{"compound": "monoclinic hafnium oxide", "space_group": "P2₁/c, monoclinic", "system": "hydrogen-magnesium pair (Hᵢ–Mg_Hf), charge 0, spin 1/2, about C1 symmetry, nucleus: Hf with 7 O at 2.04 to 2.27 Å, 2.1 Å from the atom with the most spin", "method": "DFT-HSE06", "remark": "this charge is never the stable one; the isotropic part lacks core polarization", "smallest-magnitude principal value of the ¹⁷⁷Hf hyperfine tensor [MHz]": -16.9, "¹⁷⁷Hf A-tensor eigenvalue of intermediate magnitude [MHz]": -17.9, "¹⁷⁷Hf principal hyperfine coupling constant (largest in magnitude) [MHz]": -19.3}